DFT results

| Crystal | Space group | Case | Theory | Remark | Binding energy of the solute–vacancy pair (positive values mean binding) [eV] |
|---|---|---|---|---|---|
| nickel monoaluminide | Pm3̄m, cubic | vacancy-assisted Cd migration, occupying the Al lattice site, associated with a missing Al atom | RPBE on r²SCAN geometries | not checked against measurements; in the lowest pair an atom of Ni has filled the Al vacancy and left its own site empty | 0.28 |
| hafnium carbide | Fm3̄m, cubic | vacancy-assisted Ga migration, occupying the Hf lattice site, associated with a missing Hf atom | r2SCAN meta-GGA | not checked against measurements; a lower resting form isn't counted | 1.68 |